Calculated properties

| crystal | symmetry | case | theory | remark | defect formation enthalpy ΔH$_f$ [eV] |
|---|---|---|---|---|---|
| NiHfP$_2$ | P4/nmm, no. 129 | neutral C at an interstitial site ($\mathrm{C_{i}}$), 32-atom cell, from the pure elements | rVV10 | doubtful: it includes the strain energy of another functional's geometry | 3.67 |